[DFT (r2SCAN)] CaPd6Cu6 in C2/m, neutral Cu vacancy (site 2 of 2), 26-atom cell, from the pure elements: formation energy = 1.26 eV
[hybrid DFT (HSE06)] Co7P4 in P-6m2, No. 187, neutral phosphorus vacancy defect (VP) (8-fold site), 33-atom cell, Co-rich (remark: doubtful: it includes the strain energy of another functional's geometry): formation energy = 1.32 eV